First-principles data

At the r2SCAN+rVV10 level, In<sub>5</sub>Ba<sub>2</sub>P<sub>5</sub> (Pnma) shows a shortest In–P distance of 2.58 Å and a shortest Ba–P distance of 3.23 Å. According to r2SCAN+rVV10, 1T-Sc<sub>2</sub>CCl<sub>2</sub> has a shortest Sc–C distance of 2.33 Å and a shortest Sc–Cl distance of 2.58 Å. According to r2SCAN+U, Er2CuGe4O12 (P-1) has a shortest Ge–O distance of 1.73 Å, a shortest Cu–O distance of 1.96 Å and a shortest Er–O distance of 2.22 Å. According to r²SCAN, NiRhAl2 (Pmma) has a shortest Ni–Al distance of 2.49 Å and a shortest Rh–Al distance of 2.54 Å. At the r2SCAN+U level, PuBiBaO<sub>6</sub> (P-31c) shows a shortest Pu–O distance of 2.01 Å, a shortest Bi–O distance of 2.34 Å and a shortest Ba–O distance of 2.72 Å. At the r²SCAN level, TlFr<sub>4</sub>F<sub>5</sub> (I4) shows a shortest Tl–F distance of 2.37 Å and a shortest Fr–F distance of 3.01 Å. According to r²SCAN, HfWCr (Imma) has a smallest chromium–chromium separation d<sub>min</sub> of 2.57 Å, a shortest W–Cr distance of 2.60 Å and a shortest Hf–Cr distance of 3.02 Å. At the r²SCAN level, CoAgSe<sub>4</sub> (P2/m) shows a shortest Co–Se distance of 2.37 Å and a shortest Ag–Se distance of 2.54 Å.